[RPBE on rescaled r²SCAN geometries] Cu (space group Fm-3m), cleavage through a sheet of In on Cu sites in the (100) plane, 3.92 In per nm² or 1 per 4 primitive cells of the plane, neutral cell, cut between atomic planes 1.79 Å apart (remark: the same calculation in r2SCAN missed its lab check): relaxed ΔW_sep per In atom (bulk-to-surface E_seg, negative if embrittling) = -1.01 eV, relative change in relaxed cleavage energy compared with the pristine crystal = -24.0 %